Calculated properties

formula & space group & system & theory & remark & result & expt. \\
\hline
Fe$_{3}$Ni$_{2}$ intermetallic & C2/m, #12 & (100) plane strained biaxially by +1.2% & CHGNet 0.3.0 (machine-learned potential) & - & volume per atom 12 A^3/atom & - \\
Ba3SnTi2O9 & Amm2 & - & GGA-PBEsol & doubtful & hole effective mass (harmonic mean over directions) 1.168 m0 & - \\
Sn2Ge2SSe3 & Pm & +3% biaxial strain in the (001) plane, other dimensions held & r2SCAN+rVV10 & - & theoretical E$_{g}$ 1.3 eV & - \\
tantalum niobium phosphide (TaNbP$_{2}$) & P3m1, #156 & - & r²SCAN & - & average Fermi velocity 2.382 10⁵ m/s & - \\
CSiO$_{4}$ & Imm2, #44 & under an applied pressure of 7.5 GPa & GGA-PBE & - & volume per atom 12 A^3/atom & - \\
In$_{2}$Al$_{5}$ intermetallic & I4/mmm, #139 & - & GGA-PBEsol & - & unit cell dimension a 2.951 angstrom; cell length c 30.61 angstrom; mass density 4.544 g/cm³; average nearest-neighbour interatomic distance 2.883 angstrom & - \\
Zn$_{2}$SiO$_{4}$ & I$\bar{4}$2d, #122 & (001) plane strained biaxially by -1% & GGA-PBEsol & - & theoretical E$_{g}$ 2.9 eV & unstrained Zn2SiO4 (willemite, R-3): band gap = 5.4 eV \\
ruthenium niobium nitride (Ru$_{2}$Nb$_{3}$N$_{5}$) & R$\bar{3}$m, #166 & under an applied pressure of 3 GPa & PET-OMat-S (machine-learned potential) & - & volume per atom 10 A^3/atom & - \\
strontium lead yttrium oxide (SrPbY$_{4}$O$_{8}$) & Amm2, #38 & - & GGA-PBE & - & average electron effective mass 0.83 m0 & - \\
ZrMoN2 & P-6m2 & - & GGA-PBE & - & DOS near E$_{F}$ (about ±0.2 eV) 0.525 states/eV per atom; average Fermi velocity 2.468 10⁵ m/s & - \\
scandium aluminum oxide (ScAlO$_{3}$) & R3c, #161 & - & GGA-PBE & - & hole effective mass (harmonic mean over directions) 1.095 m0 & - \\
MnSiN$_{2}$ & Cm, #8 & - & GGA-PBEsol & - & maximum atom-resolved spin moment 1.911 Bohr magnetons & - \\
titanium bismuth ruthenium oxide (TiBiRu$_{2}$O$_{6}$) & R3, #146 & - & vdW-DF-cx & - & DOS near E$_{F}$ (about ±0.2 eV) 0.540 states/eV per atom; degree of spin polarisation around E$_{F}$ -54.34 %; maximum atom-resolved spin moment 0.453 Bohr magnetons & - \\
zirconium tantalum carbide (ZrTa$_{7}$C$_{8}$) & P2/m, #10 & under an applied pressure of 5 GPa & r²SCAN & - & unit cell dimension a 5.476 angstrom; unit-cell edge length b 3.163 angstrom; cell length c 10.49 angstrom; mass density 13.50 g/cm³; average nearest-neighbour interatomic distance 2.223 angstrom; minimum distance from Ta to its nearest neighbors 2.205 angstrom & - \\
CuGeP$_{2}$ & I$\bar{4}$2d, #122 & - & GGA-PBE & - & volume per atom 19 A^3/atom & - \\
hafnium molybdenum nitride (HfMoN$_{2}$) & P$\bar{6}$m2, #187 & under an applied pressure of 3 GPa & GGA-PBEsol & - & DOS near E$_{F}$ (about ±0.2 eV) 0.277 states/eV per atom; average Fermi velocity 2.552 10⁵ m/s & - \\